formula  system  method  calculated minimum direct band gap [eV]
gallium monoselenide (GaSe)  2D sheet  r2SCAN+D3(BJ)  2.686